[GGA-PBE] NiCoFe4 in Amm2, no. 38, +2.25% [010]/[100] shear strain: ⟨dNN⟩ = 2.448 Å, smallest first-neighbour distance of cobalt = 2.448 Å, largest Co–ligand distance in the first coordination shell = 2.901 Å
[PBE+D3(BJ)] ordered Sn0.5Ge0.5S2 in P2/m, no. 10, +2.25% [010]/[001] shear strain: ⟨dNN⟩ = 2.453 Å, smallest first-neighbour distance of tin = 2.540 Å, largest Sn–ligand distance in the first coordination shell = 2.571 Å
[PBE+D3(BJ)] Sb4Se3SI4 in Pm, no. 6, +2% [100] uniaxial strain, lateral dimensions fixed: ⟨dNN⟩ = 2.790 Å, smallest first-neighbour distance of selenium = 2.639 Å, largest Se–ligand distance in the first coordination shell = 2.807 Å
[GGA-PBEsol] SnZrHfSe6, sheet, both in-plane lattice constants changed by +3%: ⟨dNN⟩ = 2.662 Å, geometric thickness (center to center of the outermost atoms) = 3.283 Å, smallest first-neighbour distance of selenium = 2.617 Å, largest Se–ligand distance in the first coordination shell = 2.839 Å